When the aqueous cleavage of the Si-O bond of SiF3-OSiH3 (a cluster model of SiO2) by water (6 further explicit waters, in pure water, associative path) is calculated with ωB97M-V/SMD//B3LYP-D4 (remark: this method missed its lab check; no saddle was found, so a constrained structure stands in for it), the electronic energy of TS1 (Si–O bond formation) relative to the isolated reactants is -25.4 kJ/mol and the electronic energy of the third TS with respect to the isolated reactants, Si-O bond cleavage coupled with transfer of 2 H is -24.2 kJ/mol.
We ran r²SCAN+rVV10 on antipolar orthorhombic (Pbca) HfO2 with Y on 6.25% of the cation sites and compensating vacancies on 1.56% of the O sites (clamped to the polar phase's (111) plane at +1% biaxial strain, in its own lowest orientation, one quasi-random Hf30Y2O63 cell) and found that its average AIM (Bader) charge of Y is 2.26 e, its average AIM (Bader) charge of Hf is 2.73 e and its average AIM (Bader) charge of O is -1.37 e.
When sodium at an interstitial site (Na_i) in 2H-molybdenum ditelluride in P63/mmc is calculated with r²SCAN+rVV10, the QTAIM charge of the Na atom with the defect in the +1 charge state is 0.80 e.
When a C atom (in a molecule with no bond to the surface; bonded to 3 H and O) of intact adsorbed SiMe3(OMe) on (OH + H)/Si(100)-(2×1) (one pair per dimer, all OH on one side of the row) (θ = 0.85 nm⁻²) is calculated with r²SCAN+rVV10 (remark: the surface is metastable, as it has a lower form), the C–H bond length is 1.09 Å, the C–O bond length is 1.43 Å and the perpendicular height above the outermost heavy atom of the adsorbate-free substrate is 2.2 Å.
We ran HSE06 on r²SCAN geometries on Ga-site-doped GaP (F-43m) with 7.7×10²⁰ Mg atoms per cm³ (3.12% of that sublattice) (non-SOC calculation, ordered array of neutral impurities, host at its undoped r2SCAN lattice constants) (remark: this method missed its lab check) and found that its theoretical change in Eg with doping (host-like valence edge to host-like conduction edge) is -0.033 eV.
We ran r²SCAN+rVV10 on the band of the rock of NH2 bonded to Si (the higher in wavenumber of 2 such; one mode per cell) at the reacting site after the step N-H* + Hf(NMe2)4 → N-Hf(NMe2)3* + HNMe2 on amorphous Si3N4 with surface NH2 (4.3 nm⁻²) and NH (4.3 nm⁻²) (in-plane cell area of 1.2 nm²) (remark: not checked against measurements; one small patch, and a learned potential made the glass; the product may have lower forms) and found that its out-of-plane IR intensity per cell is 16 km/mol.
When the first transition state in the aqueous cleavage of the Hf-O bond of Hf(OH)3-OTi(OH)3 (a cluster model of doped or mixed HfO2) by HF2⁻ (3 further explicit waters, etchant at 1 mol/L, a path on which the metal first binds the new group; at this point: Hf-F forms) is calculated with ωB97M-V/SMD//B3LYP-D4, the Hf(central)–O(leaving) Wiberg index is 0.68 and the Wiberg index of the developing Hf···F bond is 0.10.
We ran r²SCAN on HSE06 geometries on titanium at an interstitial site (Ti_i) in germanium (at the measured lattice, charge +1, spin 3/2, about Td symmetry, nucleus: Ge with 4 Ge at 2.45 Å, 6.33 Å from the atom with the most spin, mean of 24 alike) (remark: the isotropic part lacks core polarization) and found that its isotropic ⁷³Ge hyperfine constant is -1.02 MHz and its ⁷³Ge dipolar hyperfine constant T (A∥ = a_iso + 2T) is -0.06 MHz.
We ran r²SCAN-D4//ωB97X-D3(BJ) on the reactant complex of the gas-phase reaction Hf(CH3O)3Cp + SiH(OSiH3)3 → HfH(CH3O)2Cp + Si(OCH3)(OSiH3)3 (singlet; second reactant: a molecular model of a hydride; surface modeled: silica) (remark: not checked against measurements) and found that its 298 K enthalpy referenced to the isolated reactants is -55.8 kJ/mol.
We ran DD-PBE0 on HSE06 geometries on titanium at the hafnium position (Ti_Hf) in hafnium oxide in Pca21 (charge -1, spin 1/2, about C1 symmetry, nucleus: Ti with 7 O at 2.03 to 2.39 Å, part of the defect and with the most spin) (remark: transition-metal guests' couplings missed their lab check; the electron may be partly the host's own; the orbital term is left out, and may be large) and found that its ⁴⁷Ti anisotropic hyperfine coupling b (A∥ = a + 2b) is 17.7 MHz.
When P on the Mo site at the tetragonal MoSi2(110)/TiN(001) coincidence interface (Γ = 1/1.06 atoms/nm², 6:12 interface supercell, twisted by 1.7°, TiN lattice strained 2.7% and -3.8%) is calculated with DFT-PBEsol (remark: the same calculation in r2SCAN missed its lab check; an idealized interface, with no sites tried inside the TiN), the change in ideal work of separation per segregant atom, Rice-Wang thermodynamic model, segregant on the TiN fracture surface (negative if embrittling) is -0.08 eV.
We ran DFT-HSE06 on a magnesium vacancy paired with scandium at the magnesium position (V_Mg–Sc_Mg) in magnesium oxide (charge +1, spin 1, about C2v symmetry, nucleus: Mg with 6 O at 2.06 to 2.12 Å, 2.12 Å from the atom with the most spin) (remark: HSE06, which gave the structure, may spread the hole too far; the isotropic part lacks core polarization) and found that its A_iso(²⁵Mg) is 1.87 MHz and its axial component b of the ²⁵Mg hyperfine tensor (A∥ = A_iso + 2b) is 0.10 MHz.